DFT results

Crystal & System & Theory & Remark & log10(k$_1$/s⁻¹), forward step, T = 200 °C & log10(k$_1$/s⁻¹), forward step, T = 300 °C & log10(k$_1$/s⁻¹), forward step, T = 400 °C & log10(k$_{rev}$/s⁻¹) at 300 °C, per site at unit coverages \\
\hline
loss of one H atom from adsorbed HCOOH to the Mo(110) surface, leaving HCOO* and H*, at a fluorine precoverage of 10.7 atoms per nm² & 1.12 nm² cell & harmonic transition-state theory on optB88-vdW//rev-vdW-DF2 & the same calculation in rev-vdW-DF2 missed its lab check on clean surfaces' barriers; the layer rearranges into a higher form than its reference, and a lower one may exist; the layer has a lower arrangement that the search missed; the barrier may be too high, as the path starts above the reactants' lowest state & 6.7 & 8.0 & 8.9 & -1.1 \\
reaction Ru(acac)* → Ru* + acac* on Ru(0001) & acac: acetylacetonate & harmonic transition-state theory on rev-vdW-DF2 & this method missed its lab check on barriers & 6.5 & 7.4 & 8.1 & 7.1 \\